Formula, Symmetry, Theory, Result
Fe4SiAs2, "I4/mcm, #140", r2SCAN meta-GGA, density 7.12 g/cm³; cohesive energy 4.16 eV/atom; states at Fermi level 0.69 per eV per atom
Mg2PdGeO6, "R3, #146", r2SCAN+rVV10, density 5.35 g/cm³; energy above competing phases 11 meV/atom; cohesive energy 4.91 eV/atom
RuTe7S4O28, "P1, #1", r2SCAN+rVV10, density 4.61 g/cm³; energy above competing phases 26 meV/atom; cohesive energy 4.15 eV/atom
Heusler Pd2MnSb, -, r2SCAN meta-GGA, density 9.66 g/cm³; energy above competing phases 40 meV/atom; cohesive energy 3.93 eV/atom; states at Fermi level 0.33 per eV per atom
Sb7Te, "R-3m, #166", r2SCAN+rVV10, density 6.75 g/cm³; energy above competing phases 55 meV/atom; cohesive energy 2.73 eV/atom; states at Fermi level 0.38 per eV per atom
TbNi3GaB, P6/mmm, revTPSS, density 9.09 g/cm³; states at Fermi level 0.68 per eV per atom
La2YbAlBr3, P4/mmm, r2SCAN+rVV10, density 5.29 g/cm³; energy above competing phases 76 meV/atom; cohesive energy 4.16 eV/atom; states at Fermi level 0.40 per eV per atom
Nd3Cu4Ge4 (neodymium copper germanide), "Immm, #71", r2SCAN meta-GGA, density 7.86 g/cm³; energy above competing phases 15 meV/atom; states at Fermi level 0.21 per eV per atom